{"compound": "Cd2Sb3I", "space_group": "C2/c", "method": "r2SCAN+rVV10", "enthalpy of formation [eV per atom]": -0.22}